Simulation summary

Formula & Functional & Distance to the nearest Rh atom (at the step's foot) [Å] & Bader charge (at the step's foot) [e] & Magnitude of its Hirshfeld spin moment (at the step's foot) [μB] \\
\hline
single Pt atom adsorbed at the B step edge (triangular microfacet) of Rh(111) & DFT-PBEsol & 2.56 & -0.26 & 0.00 \\